DFT results

## Nb4InSiC2 (P-6m2), neutral In vacancy, 32-atom cell, from the pure elements
PBEsol results
defect formation enthalpy ΔHf: 2.51 eV

## RbCrI3 (P-1), neutral Rb vacancy, 30-atom cell
LDA results
total spin moment ms of the cell: 23 μ_B
maximum atom-resolved spin moment: 3.938 μ_B

## PoY (#225), neutral yttrium-site vacancy (V_Y), 32-site supercell, μ_Y at the Y-rich limit
PBEsol results
defect formation enthalpy ΔHf: -0.20 eV

## MnTiVW(110) surface (#216), film 8.5 angstroms in thickness
HSE06 results
calculated bandgap energy: 0.00 eV

## Ag3PS4 (Pmn21), Mo substituting for P, 1 in 4
r2SCAN results
cell parameter a: 7.702 angstrom
b-axis lattice constant: 6.859 angstrom
c lattice constant: 6.622 angstrom
⟨d⟩ from the doped site to its 4 NNs: 2.248 angstrom
change in cell volume per atom: 1.848 %

## Br₂Cl₄Cs₂Te (#139)
HISS results
calculated smallest valence-to-conduction band gap at the same k-point: 3.635 eV
directional harmonic mean hole mass ⟨1/mh*⟩⁻¹: 1.473 m_0

## Pd₂Te₃(112̄0) surface (#166), film 8.2 angstroms in thickness
r2SCAN results
calculated bandgap energy: 0.00 eV

## ordered In₀.₂Ga₀.₆Al₀.₂Sb(010) surface (#8), film 6.6 angstroms in thickness
PBEsol results
surface energy: 0.57 J m⁻²

## AlN₂Y (#115), neutral yttrium-site vacancy (V_Y), simulation box of 32 atoms
LDA results
remark: doubtful: the moment doesn't fit the electron count, so bands are partly filled on this k-mesh
total spin moment ms of the cell: 2.857 μ_B
maximum atom-resolved spin moment: 0.365 μ_B

## CrRhTa₂V₂ (#6)
HSE06 results
volume: 14.5 Å^3/atom

## BaGeMg(110) surface (#198), film 15.3 angstroms in thickness
LDA results
remark: doubtful: it includes the strain energy of another functional's geometry
surface energy: 0.65 J m⁻²

## ordered Ba₀.₅Ca₀.₅(001) surface (#129), film 9.0 angstroms in thickness
LDA results
vacuum work function: 0.71 eV

## CsCl-type cobalt monosilicide, indium substituting for cobalt (In_Co), 3.12% In doping
PBEsol results
DOS near EF (about ±0.4 eV): 0.715 states/eV per atom
spin polarization around the Fermi energy: -27.98 %
maximum atom-resolved spin moment: 0.512 μ_B

## AgAu₇In₂Sb₂ (#139), lead substituting for antimony (Pb_Sb), 1-in-4 replacement
r2SCAN results
energy of substitution: -0.11 eV

## Fe₄GaZn(110) surface (#12), film 14.0 angstroms in thickness
HISS results
DOS near EF (about ±0.2 eV): 0.191 states/eV per atom

## Cl₆IRb (#166)
HSE06 results
volume: 33.7 Å^3/atom